Computed values

When Ag diffusion by exchange with a vacancy in Al1 Sc1 [Pm-3m] (Sc-site substitutional–vacancy pair, vacancy also on the Sc site) is calculated with r2SCAN, the QTAIM (Bader) net atomic charge of Ag at the saddle point is -1.08 e, the local magnetic moment on Ag in the transition state is 0 Bohr magnetons, the saddle-point relaxation volume is -5.6 Å3, the d$_{min}$(Ag-Al) at the TS is 2.71 Å and the d$_{min}$(Ag-Sc) at the TS is 2.94 Å.

When an extra Ag atom in amorphous Si3N4 (charge +1, mean over cells) is calculated with r2SCAN (remark: a learned potential made the glass; the guest binds to a flaw of the glass in some cells), the q$_{Bader}$(Ag) at the starting point of migration is 0.54 e, the total spin magnetic moment at the initial NEB endpoint is 0.0 Bohr magnetons, the nearest-neighbor distance of Ag in the initial state of migration is 2.24 Å and the glass strain energy at the initial minimum of the migration path is 0.38 eV.

We ran r2SCAN on an Ag atom dissolved interstitially in amorphous La$_{2}$O$_{3}$ (total cell charge 0, mean over cells of the lowest-energy site) (remark: a learned potential made the glass) and found that its Bader charge of Ag is -0.03 e and its total magnetic moment is 1 Bohr magnetons.

When an Ag atom dissolved interstitially in amorphous Ni$_{55}$W$_{45}$ (optimized from starting points in the largest free-volume pockets, avg. over sites) is calculated with r2SCAN (remark: a learned potential made the glass), the Ag Bader charge at the local minimum is -0.41 e, the Bader volume of Ag at its equilibrium site is 15.4 Å3, the magnetic moment of Ag at rest is 0 Bohr magnetons and the d$_{min}$(Ag–X) at rest, X = any neighbouring atom is 2.50 Å.

We ran r2SCAN on Ag diffusion by exchange with a vacancy in rhodium aluminide (RhAl) [Pm-3m] (Al-site substitutional–vacancy pair, vacancy also on the Al site) and found that its QTAIM (Bader) net atomic charge of Ag at the saddle point is 0.05 e, its local magnetic moment on Ag in the transition state is 0 Bohr magnetons, its saddle-point relaxation volume is 6.4 Å3 and its d$_{min}$(Ag-Rh) at the TS is 2.45 Å.